Simulation summary

compound	symmetry	case	method	remark	result
polar orthorhombic (Pca21) ZrO2 with Ce on 6.25% of the cation sites	-	clamped to the polar phase's (001) plane at 0% biaxial strain, in its own lowest orientation, one quasi-random Zr30Ce2O64 cell	r²SCAN	not checked against measurements	calculated VBM–CBM gap (counting any defect levels) 2.33 eV
Si2ON2	Cmc21	Al on Si's site	DD-RSH-CAM	a lower state may be missing; this method missed its lab check on levels	zero-phonon line for electron capture in charge state 0 6.27 eV; relaxation energy E_rel (electron capture, initial charge 0) 1.28 eV; mean phonon energy ħω for electron capture at q = 0 97 meV; Huang–Rhys factor (lower bound) for electron capture in the 0 charge state 13.2; classical NMP barrier (e⁻ capture, initial charge state 0) 4.90 eV; emission peak energy for radiative electron capture in charge state 0 5.00 eV
HfSiO4	I41/amd	Si on Hf's site, charge +1, spin 1/2, about C1 symmetry, nucleus: O with 2 Si at 1.69 to 1.79 Å and 1 Hf at 2.52 Å, 2.64 Å from the atom with the most spin	HSE	a lower, rearranged state exists	p-orbital spin population in the atom's PAW sphere 0.022 electrons
the gas-phase dissociation MoF2Cl3⁺ → MoFCl3⁺ + F	-	-	ωB97M-V//ωB97X-D3(BJ)	not checked against measurements	dissociation energy at 0 K 2.96 eV